We ran HSE06 on monoclinic CoFCl (P2_1/m, no. 11) and found that its largest local magnetic moment (spin contribution) is 2.687 Bohr magnetons.

We ran mBEEF on monoclinic CrSb3Se6S2 (C2/m, no. 12) (remark: doubtful: it includes the strain energy of another functional's geometry) and found that its heat of formation is -0.26 eV/atom.

We ran HSE06 on a sheet of Ge2ZrF8 (C2/m) (2 layers) and found that its electron affinity is 1.93 eV.

When the rhombohedral YInSe2 (11-20) surface (R3m, no. 160) (4.0 Å thick film) is calculated with MACE-MPA-0 (machine-learned potential), the E_surf is 0.42 J/m².

When a neutral Ti vacancy (next to 4 Cu, 4 Ti and 4 Zn) in Ti3CuZn2 (P4/mmm) (24-atom cell) is calculated with r2SCAN, the N(E) within ~0.4 eV of EF is 1.103 states/eV per atom.

When cubic RhNi3 (Pm-3m, no. 221) is calculated with PET-OMat-S (machine-learned potential), the volume per atom is 11.7 Å³/atom.

We ran r2SCAN on Au substituting for Cu (site 1 of 2) in Cu6ZnGa (P-6m2) (1 in 18) and found that its N(E) within ~0.4 eV of EF is 0.280 states/eV per atom.

When monoclinic ScBiGa4Al2N8 (Pm, no. 6) is calculated with MACE-MPA-0 (machine-learned potential), the transverse wave speed cT in a polycrystalline solid is 3.259 km s⁻¹ and the Debye temperature from elastic constants is 465.7 K.

When the trigonal Na3InCl6 (0001) surface (6.2 Å thick film) is calculated with HSE12s, the electron affinity is 2.35 eV.

When a neutral Sn vacancy (site 2 of 2) in TiSn2PtSe8 (P3m1) (36-atom cell) is calculated with r2SCAN+rVV10 (remark: doubtful: the moment doesn't fit the electron count, so bands are partly filled on this k-mesh), the net μ_spin per cell is 1.372 Bohr magnetons and the largest local magnetic moment (spin contribution) is 0.282 Bohr magnetons.

We ran PBEsol on the (010) surface of YScN2 (C2/m) (14.9 Å film) and found that its electron work function is 2.94 eV.

We ran BLYP on a film with its surfaces parallel to the (010) planes of Ba3SnCl2 (around 10 Å in thickness, indices relative to the ordered structure's axes, outermost Ba exchanged for Sr) and found that its electron work function is 1.61 eV.

We ran r2SCAN on an Al-on-Sn substitution in cubic Ti3Sn (Pm-3m, no. 221) (substituted fraction x = 1/8) and found that its N(E) within ~0.4 eV of EF is 1.326 states/eV per atom.

When TiPdIn (P-62m) is calculated with LDA, the heat of formation is -0.49 eV/atom.

When hexagonal MgZrAl (P-62m, no. 189) is calculated with r2SCAN+rVV10, the N(E) within ~0.4 eV of EF is 0.520 states/eV per atom.

We ran HISS on the (110) surface of V5Mo3 (P4/mmm) (4.3 Å film) and found that its electron work function is 4.58 eV.

When the rhombohedral ordered In0.2Ga0.2Al0.6P (11-20) surface (R3m, no. 160) (5.9 Å thick film) is calculated with PBEsol, the E_surf is 0.92 J/m².

We ran HSE06 on triclinic La5Lu3Si8O28 (P1, no. 1) (remark: doubtful: it includes the strain energy of another functional's geometry) and found that its alloy formation enthalpy from the P43212 parent compounds Lu2Si2O7 and La2Si2O7 is 18.22 meV/atom.

When hexagonal Ti5Pt3 (P6_3/mcm, no. 193) is calculated with r2SCAN+SOC, the N(E) within ~0.4 eV of EF is 0.940 states/eV per atom.

When a neutral N vacancy (6-fold site) in rhombohedral Mg3TiTa3N8 (R-3m, no. 166) (30-atom supercell, referenced to the pure elements) is calculated with OFR2 (remark: doubtful: it includes the strain energy of another functional's geometry), the E_f is 3.80 eV.

When the tetragonal CaCuAs (110) surface (I4_1md, no. 109) (4.3 Å thick film) is calculated with r2SCAN+D3(BJ)-ATM+SOC (remark: doubtful: it includes the strain energy of another functional's geometry), the E_surf is 1.04 J/m².

When the (11-20) surface of Li2SrSe2 (P-3m1) (10.7 Å film) is calculated with HSE12s, the IP is 5.41 eV.

When monoclinic Ti2CuAl (P2_1/m, no. 11) is calculated with r2SCAN, the volume per atom is 15.2 Å³/atom.

We ran r2SCAN on a neutral Zn vacancy in cubic HfWZn4 (F-43m, no. 216) (supercell of 24 atoms) and found that its mean radial displacement of the defect's first coordination shell (positive outward) is -0.117 Å and its maximum host-atom displacement is 0.138 Å.

When a neutral Cs vacancy (4-fold site) in tetragonal Cs3OsO4 (I4/mmm, no. 139) (supercell of 32 atoms) is calculated with HSE06, the N(E) within ~0.4 eV of EF is 0.007 states/eV per atom, the net μ_spin per cell is 3 Bohr magnetons and the largest local magnetic moment (spin contribution) is 0.425 Bohr magnetons.

When tetragonal Ta2Co3Ni3Al4 (I4/mmm, no. 139) is calculated with MACE-MPA-0 (machine-learned potential), the volume per atom is 12.6 Å³/atom.

When the double perovskite strontium yttrium tantalate (010) surface (11.7 Å thick film) is calculated with HSE06, the IP is 6.50 eV.

We ran MS-PBEl on the tetragonal Ba2AgO4 (001) surface (I4/mmm, no. 139) (12.9 Å thick film) and found that its N(E) within ~0.2 eV of EF is 0.118 states/eV per atom.

When rhombohedral Pb3SnTe4 (R-3m, no. 166) is calculated with r2SCAN, the calculated largest gap near EF is 0.827 eV and the calculated energy gap between occupied and unoccupied states is 0.827 eV.

When the monoclinic Ca2RhF8 (001) surface (C2/m, no. 12) (4.2 Å thick film) is calculated with r2SCAN, the electron affinity is 7.78 eV.

When NiNbO4 (I41md) is calculated with r2SCAN, the mh* (harmonic average over directions) is 3.714 mₑ, the modulus of rigidity (Hill average) is 89.25 GPa, the VRH Young's modulus is 232.1 GPa, the elastic modulus C11 is 364.0 GPa, the elastic modulus C12 is 25.49 GPa and the elastic modulus C13 is 151.8 GPa.

We ran r2SCAN on monoclinic ordered Ga0.4Al0.6P (C2, no. 5) and found that its volume per atom is 20.4 Å³/atom.